Calculations on the (001) surface of NbPSe (space group Immm) (6.2 Å film) with DFT-PBEsol yield a mean distance to the nearest neighbour of 2.486 Å, a distance between the film's outermost nuclei of 5.000 Å and a shortest distance between two atoms of 2.265 Å.
Calculations on AsI3 (space group R-3, #148) with PBE+D3(BJ) yield a mean distance to the nearest neighbour of 2.836 Å, a lattice constant a of 7.087 Å and a mean distance from As to its 3 nearest neighbours of 2.836 Å. In experiments on it, a = 7.187 Å (BiI3 type).
Calculations on the (100) facet of rutile-type IrO2 (film 13.5 angstroms in thickness) with DFT-PBEsol yield a mean distance to the nearest neighbour of 1.952 Å, a distance between the film's outermost nuclei of 13.12 Å and a shortest distance between two atoms of 1.942 Å.
With DFT-PBEsol, we obtain for the (11-20) facet of TiMoN2 (space group P-6m2, #187) (film 3.5 angstroms in thickness) a mean distance to the nearest neighbour of 1.961 Å, a distance between the film's outermost nuclei of 2.338 Å and a shortest distance between two atoms of 1.925 Å.
With DFT-PBE, we obtain for the (0001) facet of Ag3As (space group P6_3/mmc, #194) (film 7.2 angstroms in thickness) a mean distance to the nearest neighbour of 2.923 Å, a distance between the film's outermost nuclei of 4.912 Å and a shortest distance between two atoms of 2.887 Å.
With PBE+D3(BJ), we obtain for a 2D sheet of Bi2Te3 (space group R-3m, #166) (1L nanosheet) a mean distance to the nearest neighbour of 3.094 Å, a height between the outermost atoms of 7.580 Å and a lattice constant a of 4.351 Å.
With DFT-PBE, we obtain for the (100) facet of IrCo4 (space group C2/m, #12) (film 10.9 angstroms in thickness) a mean distance to the nearest neighbour of 2.456 Å, a distance between the film's outermost nuclei of 9.847 Å and a shortest distance between two atoms of 2.411 Å.
With DFT-PBE, we obtain for the (100) facet of white tin (Sn) (film 8.9 angstroms in thickness) a mean distance to the nearest neighbour of 3.049 Å, a distance between the film's outermost nuclei of 5.674 Å and a shortest distance between two atoms of 3.019 Å.
Calculations on the (11-20) facet of WC-type MoP (film 8.0 angstroms in thickness) with DFT-PBEsol yield a mean distance to the nearest neighbour of 2.397 Å, a distance between the film's outermost nuclei of 6.642 Å and a shortest distance between two atoms of 2.366 Å.
Calculations on the (100) surface of GeTiO4 (space group Cmmm) (6.4 Å film) with DFT-PBEsol yield a mean distance to the nearest neighbour of 1.828 Å, a distance between the film's outermost nuclei of 5.911 Å and a shortest distance between two atoms of 1.770 Å.
Calculations on the (110) surface of chalcopyrite AgGaSe2 (space group I-42d) (8.4 Å film) with DFT-r2SCAN yield a mean distance to the nearest neighbour of 2.426 Å, a distance between the film's outermost nuclei of 7.499 Å and a shortest distance between two atoms of 2.299 Å.
Calculations on the (100) facet of TaNbAsP (space group Imm2, #44) (film 6.7 angstroms in thickness) with DFT-PBEsol yield a mean distance to the nearest neighbour of 2.472 Å, a distance between the film's outermost nuclei of 5.327 Å and a shortest distance between two atoms of 2.370 Å.
With DFT-PBE, we obtain for the (010) facet of PtPdSi2 (space group P2_1/m, #11) (film 3.6 angstroms in thickness) a mean distance to the nearest neighbour of 2.429 Å, a distance between the film's outermost nuclei of 2.571 Å and a shortest distance between two atoms of 2.419 Å.
With DFT-PBEsol, we obtain for the (110) facet of YVO4 (space group I4_1/amd, #141) (film 5.0 angstroms in thickness) a mean distance to the nearest neighbour of 1.797 Å, a distance between the film's outermost nuclei of 4.495 Å and a shortest distance between two atoms of 1.689 Å.
Calculations on the (110) facet of Ti2CN (space group P4/mmm, #123) (film 6.4 angstroms in thickness) with DFT-PBEsol yield a mean distance to the nearest neighbour of 2.076 Å, a distance between the film's outermost nuclei of 4.380 Å and a shortest distance between two atoms of 2.008 Å.
Calculations on the (100) surface of Ga3PBi2 (space group Imm2) (6.4 Å film) with DFT-PBEsol yield a mean distance to the nearest neighbour of 2.484 Å, a distance between the film's outermost nuclei of 4.915 Å and a shortest distance between two atoms of 2.330 Å.
Calculations on the (100) facet of Pd2InSb (space group Pmn2_1, #31) (film 5.9 angstroms in thickness) with DFT-PBEsol yield a mean distance to the nearest neighbour of 2.633 Å, a distance between the film's outermost nuclei of 4.082 Å and a shortest distance between two atoms of 2.606 Å.
Calculations on the (100) facet of InBi (space group P4/nmm, #129) (film 5.0 angstroms in thickness) with DFT-PBE yield a mean distance to the nearest neighbour of 3.237 Å, a distance between the film's outermost nuclei of 2.831 Å and a shortest distance between two atoms of 3.226 Å.
With DFT-PBE, we obtain for the (100) facet of Ru3Rh4 (space group C2/m, #12) (film 13.4 angstroms in thickness) a mean distance to the nearest neighbour of 2.627 Å, a distance between the film's outermost nuclei of 12.40 Å and a shortest distance between two atoms of 2.543 Å.
With DFT-PBEsol, we obtain for the (110) facet of CaF2-type PtGa2 (film 8.4 angstroms in thickness) a mean distance to the nearest neighbour of 2.529 Å, a distance between the film's outermost nuclei of 6.211 Å and a shortest distance between two atoms of 2.523 Å.
Calculations on the (111) surface of Au3Li (space group Pm-3m) (9.2 Å film) with DFT-PBEsol yield a mean distance to the nearest neighbour of 2.795 Å, a distance between the film's outermost nuclei of 7.333 Å and a shortest distance between two atoms of 2.771 Å.
With DFT-PBE, we obtain for the (100) facet of InGa4P5 (space group Imm2, #44) (film 4.0 angstroms in thickness) a mean distance to the nearest neighbour of 2.332 Å, a distance between the film's outermost nuclei of 2.666 Å and a shortest distance between two atoms of 2.307 Å.
Calculations on a sheet of W2SSe3 (space group Pmc21) (1 layer) with r²SCAN+D3(BJ) yield a mean distance to the nearest neighbour of 2.468 Å, a height between the outermost atoms of 3.384 Å, a lattice constant a of 3.269 Å and a lattice constant b of 5.658 Å.
With DFT-PBE, we obtain for the (110) facet of VCo2Sn (space group Fm-3m, #225) (film 6.4 angstroms in thickness) a mean distance to the nearest neighbour of 2.517 Å and a shortest distance between two atoms of 2.463 Å.
With DFT-PBE, we obtain for the (100) facet of TiSiO4 (space group Cmmm, #65) (film 15.7 angstroms in thickness) a mean distance to the nearest neighbour of 1.805 Å, a distance between the film's outermost nuclei of 15.17 Å and a shortest distance between two atoms of 1.689 Å.
Calculations on the (11-20) facet of C3Si (space group R3m, #160) (film 4.3 angstroms in thickness) with DFT-PBE yield a mean distance to the nearest neighbour of 1.560 Å, a distance between the film's outermost nuclei of 3.154 Å and a shortest distance between two atoms of 1.425 Å.
With DFT-PBEsol, we obtain for the (110) facet of ScTaMnCo (space group P4mm, #99) (film 8.6 angstroms in thickness) (remark: doubtful) a mean distance to the nearest neighbour of 2.506 Å, a distance between the film's outermost nuclei of 6.888 Å and a shortest distance between two atoms of 2.430 Å.
Calculations on the (11-20) facet of ScAlO3 (space group R3c, #161) (film 5.1 angstroms in thickness) with DFT-PBE yield a mean distance to the nearest neighbour of 1.880 Å, a distance between the film's outermost nuclei of 4.156 Å and a shortest distance between two atoms of 1.784 Å.
Calculations on a 2D sheet of Ta2ZnSe5 with DFT-PBE yield a mean distance to the nearest neighbour of 2.496 Å, a height between the outermost atoms of 4.643 Å, a lattice constant a of 3.565 Å, a lattice constant b of 15.94 Å and a mean distance from Zn to its 4 nearest neighbours of 2.437 Å.
With DFT-PBEsol, we obtain for the (11-20) surface of TiNbAlC (space group P-3m1) (4.6 Å film) a mean distance to the nearest neighbour of 2.228 Å, a distance between the film's outermost nuclei of 2.996 Å and a shortest distance between two atoms of 2.013 Å.
With DFT-PBEsol, we obtain for the (100) facet of TiNiGe2 (space group Pmn2_1, #31) (film 5.8 angstroms in thickness) a mean distance to the nearest neighbour of 2.478 Å, a distance between the film's outermost nuclei of 4.318 Å and a shortest distance between two atoms of 2.349 Å.
Calculations on the (001) facet of MoTe2 (space group Pa-3, #205) (film 13.5 angstroms in thickness) with DFT-PBE (remark: doubtful: the cells may differ in a second way, such as a distortion that only some of them made, so their differences needn't come from the stated change) yield a mean distance to the nearest neighbour of 2.685 Å, a distance between the film's outermost nuclei of 11.22 Å and a shortest distance between two atoms of 2.642 Å.